First-principles data

When a 2D sheet of ZrS2 (zirconium disulfide) is calculated with PBEsol, the lowest optical phonon frequency at Γ (imaginary shown as negative) is 156.8 cm^-1.
When WVCN in P2/m is calculated with r²SCAN, the volume per atom is 9.5 Å³ per atom.
We ran HSE06 on MgHf2O5 in No. 63 (pressure: 5 GPa) and found that its computed band gap is 6.67 eV.
When a 2D sheet of MoZrTaTe6 is calculated with PBEsol, the DOS within ~0.2 eV of EF is 0.598 states/eV per atom and the maximum atom-resolved spin moment is 0.000 μB.
We ran PET-OMat-S (machine-learned potential) on Ba2Mn2As2O in No. 194 (remark: not the ground state) and found that its lowest optical phonon frequency at Γ (imaginary shown as negative) is 38.48 cm^-1.
We ran PBEsol on BaSrNb2O6 in P4/mmm (-2.25% biaxial strain in the (001) plane) and found that its out-of-plane strain ε⊥ for the (001) orientation is 1.517 %.
When LiHTe in No. 26 is calculated with PBE+D3(BJ), the electron band mass is 0.46 m₀.
When ZrMn2 Laves phase (uniaxial strain ε = +1.5% along [11-20]) is calculated with r²SCAN (remark: doubtful), the DOS within ~0.4 eV of EF is 0.860 states/eV per atom, the spin polarization P close to the Fermi level is -1.07 % and the maximum atom-resolved spin moment is 2.253 μB.
When Cs3LuCl3Br3 in No. 160 is calculated with PET-OMAD-S (machine-learned potential), the volume per atom is 41.7 Å³ per atom.
When Ni2Au3Al3 in No. 99 is calculated with PBE (remark: doubtful: it includes the strain energy of another functional's geometry), the E_form is -0.31 eV/atom.
When AgGaVO4 in No. 74 is calculated with PBE+U, the unit-cell edge length a is 6.158 Å, the unit-cell edge length b is 6.215 Å and the cell parameter along the c axis is 8.818 Å.
When CdZn3Te4 in No. 115 is calculated with PET-MAD-S 1.6 (machine-learned potential), the E_form is -0.58 eV/atom.